Computed values

[HSE06] orthorhombic Tl3Na6SbAs2O12 [I222, No. 23]: calculated band gap = 3.86 eV
[PBE0] trigonal Bi2Te3 [P-3m1, No. 164]: calculated band gap = 1.68 eV; vs measured: Bi2Te3 (R-3m): band gap = 0.14 eV (298 K, indirect)
[r2SCAN] tetragonal ScMn2Al5 [I4/mmm, No. 139]: net magnetic moment μ = 0.00 Bohr magnetons per atom
[SevenNet-l3i5 (machine-learned potential)] tetragonal MnCu5Al [P4/mmm, No. 123] (remark: not the ground state): enthalpy of formation = 0.07 eV atom⁻¹
[HSE06] AlMnSb2O8 [Cmmm], on the lattice of CrMnSb2O8: net magnetic moment μ = 0.33 Bohr magnetons per atom
[MS-PBEl] cubic ScHfIrCo [F-43m, No. 216], -2% (110) biaxial strain: net magnetic moment μ = 0.26 Bohr magnetons per atom
[PBEsol] tetragonal NpNi2Si2 [I4/mmm, No. 139] (remark: not the ground state): density = 9.460 g/cm^3, average nearest-neighbor distance = 2.426 Å, a-axis lattice constant = 3.877 Å, c lattice constant = 9.590 Å, mean distance d_avg of the 4 nearest atoms from the Ni site = 2.286 Å; vs measured: a = 3.935, c = 9.466 Å (ThCr2Si2 type)
[PBEsol] monoclinic CrNi2Te4 [C2/m, No. 12]: net magnetic moment μ = 0.34 Bohr magnetons per atom
[PET-OMat-S (machine-learned potential)] orthorhombic U2CoPtPb [Pmc21, No. 26]: bulk modulus B = 105 GPa
[optB88-vdW] tetragonal Sr3Sc2O6 [I4/mmm, No. 139]: orientationally averaged effective hole mass (harmonic average) = 1.284 mₑ
[LDA] tetragonal PbGe3 [P-4m2, No. 115], cell parameters taken from SnGe3: density of states within about 0.2 eV of the Fermi energy = 0.084 states/eV per atom
[HSE06] Sc3Pt2In [P4/mmm]: density of states within about 0.2 eV of the Fermi energy = 0.371 states/eV per atom